r2SCAN predicts that PdWTi2 (P4/mmm, no. 123) has a crystallographic density D_x of 10.13 g/cm^3, an energy relative to competing phases of -4 meV atom⁻¹ and a total DOS at the Fermi energy of 0.63 per eV per atom. HSE06 gives sodium rhodanide (Pnma, no. 62) a calculated bandgap energy of 5.34 eV. r²SCAN+rVV10 gives olivine-type Cd2GeO4 (Pnma) a modulus of elasticity in shear of 39 GPa and a modulus of elasticity of 105 GPa. HSE06 predicts that YbCa2O3 (P-3m1, no. 164) (temperature: 300) has a largest principal value of the lattice thermal conductivity tensor at 300 K (HSE06, phonon BTE) of 9.24 W/(m K), a HSE06-BTE average κ_lat at 300 K with no isotope scattering of 7.97 W/(m K), a relative weight of the four-phonon channel in the scattering of phonons that carry heat, from HSE06-based Boltzmann transport at 300 K of 8.8 %, a Λ_50 at 300 K (phonon BTE, HSE06) of 13.5 nm, a 300 K lattice thermal conductivity (LTC) along a from the Peierls–Boltzmann equation using HSE06 of 9.24 W/(m K) and a bb component of the lattice thermal conductivity tensor at 300 K (BTE with HSE06 force constants) of 9.24 W/(m K). r²SCAN+U predicts that SrMgVP2O8 (P-1, no. 2) has a modulus of elasticity in shear of 42 GPa and a modulus of elasticity of 107 GPa. the Bethe-Salpeter equation for an X-ray absorption spectrum (on r²SCAN's bands) gives RbSmC2O6 (C2/c, no. 15) a σ_abs at the first O K-edge XAS peak (BSE) of 1.48 Mb. r2SCAN predicts that Ir2Hf3Y (Fmm2, no. 42) has a line resistivity at 8 nm linewidth and 300 K (square cross-section, r2SCAN) of 79.6 uOhm cm. strained cells' stresses (r²SCAN+rVV10) predicts that GaZnAgTe3 (C2221, no. 20) (temperature: 600, bands: hse06, carriers: holes, doping: 19) has a longitudinal modulus C_L as entered in AMSET of 77 GPa. a fit to the RPA's screening (on r²SCAN's bands) predicts that Nb2TiZnO8 (P2, no. 3) has a range-separation parameter μ of 1.44 Å⁻¹. r2SCAN predicts that Ru5Ta2SiB2 (P4/mbm, no. 127) has a calculated bandgap energy of 0.00 eV. r2SCAN predicts that Pt2HoSi (Pnma, no. 62) (remark: 4f moments left out) has a magnetic moment per atom of 0.00 μB/atom. HSE06 gives wadeite-type HfK2Si3O9 a formation energy of -2.96 eV per atom. r2SCAN gives orthorhombic perovskite SZO (Pnma, no. 62) a phonon thermal conductivity κ_ph in the direction where it is highest, from the Boltzmann equation with r2SCAN at 600 K of 2.23 W/(m K). Boltzmann equation in r²SCAN, with Sc's mass set to 27 gives Sc2ZnS4 (Fd-3m, no. 227) (temperature: 300, grain: 20, mass of: Sc, mass: 27.0) a κ_l,avg (300 K, BTE, r2SCAN, mass of one element modified) of 9.57 W/(m K), a lattice thermal conductivity along the most conductive direction at 300 K (BTE, r2SCAN, atomic mass of one element changed) of 9.57 W/(m K), a lowest directional κ_L at 300 K (r2SCAN, phonon BTE, mass of one element altered) of 9.57 W/(m K), a lattice thermal conductivity anisotropy κ_max/κ_min at 300 K with one element's mass changed (BTE, r2SCAN) of 1.00, a direction-averaged κ_L at 300 K without isotope scattering (r2SCAN phonon BTE, modified atomic mass for one element) of 9.69 W/(m K) and a mean relative phonon linewidth at 300 K (BTE, r2SCAN, one element's mass changed) of 1.37 %. r²SCAN, from the optical spectrum predicts that Pb2HgSb2 (R-3m, no. 166) (wavelength: 633, thickness: 10) has an intraband plasma frequency of 7.50 eV. r²SCAN+rVV10 predicts that AgCdGaTe3 (I-42d) (temperature: 300, grain: 20) has a κ_L,c(300 K) from DFT (r2SCAN) + phonon BTE of 1.41 W/(m K).